Computed values

surface-hydroxylated m-HfO2(001) (7.6 OH_br/nm²), F atom (bonded to B; accepting an H bond from O; one of 2 alike) of intact adsorbed BF3, adsorbed at an areal density of 0.95/nm²
functional: r2SCAN ΔSCF on r2SCAN+rVV10 geometries
remark: its lab check passed, but had no case like this
F 1s core ionization energy (relative to the vacuum level of the surface with no adsorbate, calibrated using one experimental peak): 691.22 eV